Computed values

vapor-phase conversion of RuOF4 and SiH(CH3)3 into RuH(O)F3 and SiF(CH3)3 by exchange of ligands
functional: transition-state theory with Eckart tunneling on PW6B95-D3(BJ)//ωB97X-D3(BJ)
remark: not checked against measurements; a lower saddle may exist
base-10 logarithm of the limiting high-pressure rate constant k∞ in cm³ molecule⁻¹ s⁻¹ at 100 °C: -16.9
base-10 logarithm of the limiting high-pressure rate constant k∞ in cm³ molecule⁻¹ s⁻¹ at 200 °C: -16.5
base-10 logarithm of the limiting high-pressure rate constant k∞ in cm³ molecule⁻¹ s⁻¹ at 300 °C: -16.1
base-10 logarithm of the limiting high-pressure rate constant k∞ in cm³ molecule⁻¹ s⁻¹ at 400 °C: -15.9

β-Si3N4(0001) surface terminated with 6.0 NH2 and 6.0 NH per nm², band of the N-N stretch of NH2 bonded to N (one mode per cell) at the reacting site after the step N-MoF5* + N2H4 → N-MoF4(NHNH2)* + HF (earlier: MoF6 binds at N-H and loses F as HF; one surface proton had also moved), cell area 1.5 nm²
functional: rev-vdW-DF2
remark: the product may have lower forms
mean bond distance of the stretching bonds: 1.382 Å

the gas-phase ion-pair formation e⁻ + WOCl4(thf) → WOCl3(thf)⁺ + Cl⁻ + e⁻, thf: tetrahydrofuran
functional: r²SCAN-D4//ωB97X-D3(BJ)
remark: not checked against measurements
0 K thermochemical limit for the reaction: 6.40 eV

amorphous Ga-Zn mixed oxide with a molar Ga-to-Zn ratio of 1:1, O atom (neighbours Ga at 1.84 Å (which has 4 O), Ga at 1.85 Å (4 O), Zn at 1.93 Å (4 O); 3.76 Å from the defect) at an O vacancy (charge +2; the missing O was bonded to 2 Ga and 1 Zn; nearest metals Ga at 1.9 Å, Zn at 2.0 Å, Ga at 2.7 Å, Ga at 3.3 Å and Zn at 3.4 Å)
functional: r²SCAN with a full core hole
remark: such values missed their lab check; a learned potential made the glass
shift in the O K-edge absorption threshold with respect to the same atom without the defect: -0.28 eV
O K-edge absorption centroid shift relative to the same atom without the defect: 0.43 eV

corundum (Al2O3), yttrium–gallium complex (Y_Al–Ga_Al), charge +1, spin 1/2, about C1 symmetry, nucleus: O with 2 Al at 1.86 to 1.94 Å, 1 Ga at 1.94 Å and 1 Y at 2.13 Å, 2.32 Å from the atom with the most spin
functional: r²SCAN on HSE06 geometries
remark: in a test radical the isotropic part was over 25% off the all-electron value
Fermi contact hyperfine coupling a_iso of ¹⁷O: -33.4 MHz
axial component of the ¹⁷O hyperfine tensor, (A∥ − A_iso)/2: -24.8 MHz

cubic Sc2O3 [Ia-3], Pd migration by the interstitial mechanism, path: the lowest for long-range travel, charge 0
functional: r2SCAN
remark: a rival form or path lies close; not checked against measurements
migration barrier at a hydrostatic volumetric strain of -1.5%: 0.880 eV
migration barrier at a hydrostatic volumetric strain of +1.5%: 0.742 eV
migration energy at -2% biaxial strain in the (001) plane for the most favorable orientation: 0.839 eV
migration energy at +2% biaxial strain in the (001) plane for the most favorable orientation: 0.656 eV
activation energy for migration in the most favorable orientation, uniaxially stressed along [110] to -1% strain: 0.799 eV
activation energy for migration in the most favorable orientation, uniaxially stressed along [110] to +1% strain: 0.740 eV

m-HfO2, sulfur–lanthanum complex (S_O–La_Hf), charge 0, spin 1/2, on the O site with 3 Hf at a mean 2.08 Å, about C1 symmetry, nucleus: La with 6 O at 2.24 to 2.45 Å and 1 S at 2.94 Å, part of the defect, 2.94 Å from the atom with the most spin
functional: HSE06
remark: this charge is never the stable one
N↑ − N↓ in the atom's Voronoi cell: 0.025 electrons
s-projected spin magnetization within the atom's PAW sphere: 0.001 electrons
p-orbital spin population in the atom's PAW sphere: 0.006 electrons
atomic d spin population ρd (PAW sphere): 0.007 electrons
atomic f spin population ρf (PAW sphere): 0.003 electrons

IrO2 [P42/mnm], Rh on Ir's site, rich limits set by the pure elements or spontaneous vacancies, ignoring other compounds
functional: r2SCAN
remark: not checked against measurements
solution energy of Rh under Ir-rich conditions, relative to bulk Rh: -0.22 eV
solution energy of Rh under O-rich conditions, relative to bulk Rh: -3.08 eV

clean C54-TiSi2(001), O atom (in Cl2MoO; bonded to Mo, and to Si and Ti of the surface) of reacted MoOCl4 (split into Cl2Mo (on Si and Ti), O (on Si and Ti) and 2 × Cl (on Ti)), at a coverage of 0.64/nm²
functional: r²SCAN+rVV10
remark: the thin slab distorts; the surface is metastable, as it has a lower form; other products may be lower
d_O-Mo: 2.17 Å
distance from adsorbate O to the bonded surface Si atom: 1.71 Å
distance from adsorbate O to the bonded surface Ti atom: 2.03 Å
height above the topmost non-hydrogen atom of the adsorbate-free surface: 1.3 Å

amorphous Ga-Zn mixed oxide with a molar Ga-to-Zn ratio of 1:5, O atom (bonded to 1 Ga and 3 Zn; 2.82 Å from the defect) at an O vacancy holding one H (charge +1; as H on metal; the missing O was bonded to 2 Ga and 1 Zn; nearest metals Ga at 1.7 Å, Zn at 2.0 Å, Ga at 2.9 Å, Zn at 3.1 Å and Ga at 3.4 Å)
functional: r2SCAN
remark: not checked against measurements; a learned potential made the glass; without the cell's charged background, about 0.2 eV higher per unit of positive charge; with the core hole its sign may differ
O 1s binding energy shift without final-state effects, relative to the O average in the defect-free film: 0.60 eV
O 1s BE shift (initial state only, same atom, defective minus pristine): 0.00 eV

the aqueous conversion of [Bi(C2H4NO2)(OH)(H2O)3]⁺ (pentagonal pyramidal, singlet, ligand bound by 1 amine N and 1 carboxyl O) to [Bi(C2H4NO2)(OH)(H2O)]⁺ (seesaw, singlet, ligand bound by 1 amine N and 1 carboxyl O), balanced by liquid water; ligand, in any protonation state: glycinate
functional: LC-ωPBE-D3(BJ)/SMD//B3LYP-D4 with no outer waters
remark: not checked against measurements
standard Gibbs energy change (ΔG°, 25 °C): -6.4 kJ mol⁻¹

Ti [P63/mmc], Ti vacancy at the top of the slip by 1/3[-12-10] on (10-10)
functional: r2SCAN
remark: not checked against measurements; the defect leaves one of the sites that were tried; this method probably overstates the magnetism
E_seg at the site nearest the fault plane, negative for binding: -0.737 eV

single Ni atom inserted into the a-Si:H network at 10 at.% H, charge state 0, ground-state site in each structural model, averaged over models
functional: r2SCAN
remark: not checked against measurements; a learned potential made the glass; the glass settled further in some cells
incorporation energy with respect to bulk Ni: -0.61 eV
solution energy referenced to the isolated Ni atom: -5.20 eV

Na2Si2O5 in non-crystalline form, one H2O molecule, at one cell's bottleneck, in a ring of 1 Na, 5 Si and 6 O atoms, centred 2.21 Å from the nearest atom of the undisturbed glass, closest contact H to O 1.58 Å
functional: transition-state theory on r²SCAN+rVV10
remark: not checked against measurements; a learned potential made the glass; may hold only below about 10^-8 Pa; for the intact gas, which may also react with the glass; a lower path may be missing; uncertain by an order of magnitude or more; a real film may be far more permeable
log10 P at 25 °C for that cell (dilute-gas permeability P in mol/(m·s·Pa)): -18.3

N2OSi2 [Cmc21, no. 36], antimony on the silicon site (Sb_Si), overall spin moment 1 μB when the defect charge is -2, 0 μB when it is -3, metastable arrangement when it is -2
functional: HSE06 + one-dimensional multiphonon theory
remark: one charge is never the lowest (negative U); the same atoms are lower as another defect; the repulsion is overstated; such values missed their lab check badly, and real capture can be far faster
σn (direct multiphonon, 300 K, q = -2): 7.9e-21 cm²
σn (direct multiphonon, 150 K, q = -2): 1.3e-22 cm²
σn (direct multiphonon, 450 K, q = -2): 5.2e-20 cm²
Cn (300 K, direct multiphonon capture, defect charge q = -2 before capture): 1.4e-13 cm³/s
activation energy of the electron capture cross-section near 300 K, charge state -2: 0.13 eV

Si3H8* → SiH3SiHSiH3* + H* on Si-terminated Mo3Si(110) with 8.9 Si/nm² preadsorbed, surface cell area 1.35 nm²
functional: optB88-vdW//rev-vdW-DF2
remark: not checked against measurements
energy change of the surface reaction, each species adsorbed on its own: -0.90 eV

h-BN-like ZnS with 16.7% Cd substitution on the cation sublattice, layers constrained to be planar, cell and ions relaxed to zero stress, single Zn40Cd8S48 SQS cell
functional: r²SCAN+rVV10
ECN(Zn): 3.3
mean interatomic distance from Zn to its bonded neighbors: 2.309 Å
ECN(Cd): 4.2
mean interatomic distance from Cd to its bonded neighbors: 2.550 Å
ECN(S): 3.4
mean interatomic distance from S to its bonded neighbors: 2.338 Å

gaseous AlMe2(OtBu), name: (tert-butoxo)dimethylaluminium
functional: G0W0@ωB97X-D3(BJ)//ωB97X-D3(BJ)
remark: not checked against measurements
vertical ionization energy from occupied level 14 (counted from the HOMO, degenerate levels as one): 22.4 eV
vertical ionization energy from occupied level 15 (counted from the HOMO, degenerate levels as one): 24.7 eV
vertical ionization energy from occupied level 16 (counted from the HOMO, degenerate levels as one): 30.0 eV

polar orthorhombic (Pca21) ZrO2 with S on 1.56% of the anion sites, unstressed, Zr32O63S simulation cell, uniform polarization switching through a tetragonal intermediate structure
functional: r²SCAN+rVV10
remark: not checked against measurements; probably an upper bound
polarization reversal barrier: 50.6 meV per formula unit

Al_Si near the SiO2/Al0.25Ga0.75N polar-face interfaces, within amorphous SiO2, 5.9 Å from interface 1 (Al0.25Ga0.75N (0001), metal face, against SiO2), 4 O neighbours at the site
functional: HSE06
remark: one site in one model; this method missed its lab check
one third of the trace of the 17O hyperfine tensor A, atom with the most spin, charge state 0: -81.8 MHz

amorphous In-Ga-Zn oxide (In:Ga:Zn = 1:2:1), Ga atom (neighbours O at 1.82, 1.87, 1.99, 2.01 and 2.03 Å; nearest metal In at 3.12 Å; 2.8 Å from the defect) at interstitial H (charge +1; as a hydroxyl; nearest metals Zn at 2.3 Å, In at 2.4 Å, Ga at 2.6 Å, In at 2.6 Å and Ga at 2.8 Å)
functional: HSE06 ΔSCF on r²SCAN geometries
remark: not checked against measurements; a learned potential made the glass; without the cell's charged background, about 0.2 eV higher per unit of positive charge
ΔEB(Ga 2p) with respect to the pristine-film Ga average: 0.11 eV

diamond (C), magnesium–beryllium complex (Mg_C–Be_C), charge +1, spin 1/2, about Cs symmetry, nucleus: C with 4 C at 1.53 to 1.54 Å, 2.38 Å from the atom with the most spin, mean of 2 alike
functional: HSE06
isotropic ¹³C hyperfine coupling constant: 22.5 MHz
dipolar part of the ¹³C hyperfine interaction, (A∥ − A_iso)/2: 5.16 MHz
N↑ − N↓ in the atom's Voronoi cell: 0.037 electrons
s-projected spin magnetization within the atom's PAW sphere: 0.004 electrons
p-orbital spin population in the atom's PAW sphere: 0.025 electrons

Cr segregated at the Σ9 (114)[1-10] symmetric tilt grain boundary in bcc Mo, most compressed Mo substitutional site, solute coverage 1/0.84 nm⁻²
functional: r2SCAN
remark: this method missed its lab check
E_seg relative to a substitutional site in bulk Mo (negative if bound): -0.73 eV

InGaZnO4 (amorphous, surface OH: 6.9 nm⁻²), band of the bend of OH bonded to two Zn (mixed with the twist of SiH2 bonded to two O; the higher in wavenumber of 2 such; one mode per cell) at the reacting site after the step O-H* + O-SiH2(NEt2)* → (O)2SiH2* + HNEt2 (earlier: SiH2(NEt2)2 binds at O-H and loses NEt2 as HNEt2), cell area 1.2 nm²
functional: r²SCAN+rVV10
remark: such values missed their lab check in r2SCAN+rVV10; one small patch, and a learned potential made the glass; the product may have lower forms
band position (harmonic approximation): 762 cm^-1

Al(C2H5)3 on Al-terminated Al3Ta(110) with 2.9 preadsorbed N(CH3)2 per nm², surface cell area 1.4 nm²
functional: rev-vdW-DF2
remark: this method missed its lab check on clean surfaces; it may split as it lands; an adsorbed state may be short-lived; it binds differently on the clean surface
ΔΔE_ads vs. clean surface (positive = weaker binding): 0.78 eV

Ge4SeS3 [P-1], interstitial Pd, an ordered alloy, in the growth that favours it most, with chemical potentials relative to the elements of -0.94 eV for Pd
functional: r²SCAN+rVV10 with HSE06 band edges
remark: a lower state may be missing; not checked against measurements
formation energy at the VBM for charge state +2: 0.78 eV
formation energy at the VBM for charge state +1: 1.04 eV
formation energy at the VBM for charge state 0: 1.33 eV
formation energy for EF in the middle of the band gap: 1.33 eV

reaction HI* → H* + I* on Rh(111) precovered with 1.9 (MeCp) per nm², surface cell area 1.57 nm²
functional: RPBE//rev-vdW-DF2
remark: not checked against measurements; a bond is so stretched that an adsorbate may be little more than its pieces; includes a transfer of charge that depends on the cell, and is probably overstated
energy change of the surface reaction, each species adsorbed on its own: -1.84 eV

amorphous AlF3 (a-AlF3), ligand transfer F* + Al(CH3)3 → CH3* + AlF(CH3)2, which hands CH3 to a top Al atom (originally bonded to 5 F), 1.39 nm² surface cell
functional: RPBE//r²SCAN+rVV10
remark: r2SCAN+rVV10 missed its lab check on barriers; a higher saddle may lie on the way; a more strongly bound state lies off this path; one site of one small amorphous model
overall barrier including desorption (largest rise from any state to a later one): 0.46 eV

interstitial C at the Σ5 (310)[001] symmetric tilt grain boundary in θ-CuAl2, 2.2 solute atoms per nm²
functional: r2SCAN
remark: may include another fault beside the boundary
shortest carbon-aluminum distance: 1.98 Å
Bader charge of the C solute: -3.12 e
Δδn (normal expansion, relative to clean GB): 0.13 Å

gas-phase reaction IrF5I + HI → IrF4I2 + HF
functional: transition-state theory with Eckart tunneling on r²SCAN-D4//ωB97X-D3(BJ)
remark: the same calculation in ωB97M-V missed its lab check on rates; overstated, as the saddle lies below the reactants; another path may be far faster; strong spin-orbit coupling is left out
base-10 logarithm of the limiting high-pressure rate constant k∞ in cm³ molecule⁻¹ s⁻¹ at 100 °C: -17.4
base-10 logarithm of the limiting high-pressure rate constant k∞ in cm³ molecule⁻¹ s⁻¹ at 200 °C: -16.4
base-10 logarithm of the limiting high-pressure rate constant k∞ in cm³ molecule⁻¹ s⁻¹ at 300 °C: -15.7
base-10 logarithm of the limiting high-pressure rate constant k∞ in cm³ molecule⁻¹ s⁻¹ at 400 °C: -15.2

BHF2(ads) → BHF(ads) + F(ads) on the Ir(100) surface
functional: optB88-vdW//rev-vdW-DF2
remark: the same calculation in rev-vdW-DF2 missed its lab check; the path may rise further; only an estimate, as no saddle converged; a reactant or product has no intact minimum; further bonds break past the saddle
saddle-point energy with respect to the gaseous reactant: -0.23 eV

amorphous 3:1:2 indium-gallium-zinc oxide, O atom (bonded to 2 In and 1 Zn; to 3 In and 1 Zn without the defect; 2.69 Å from the defect) at an O vacancy holding two H (charge +2; as one H on metal and a hydroxyl; the missing O was bonded to 4 In; nearest metals In at 2.1 Å, In at 2.3 Å, In at 2.3 Å, In at 2.6 Å and Ga at 3.5 Å)
functional: LAK on r²SCAN geometries
remark: such values missed their lab check; a learned potential made the glass
¹⁷O C_Q: 1.28 MHz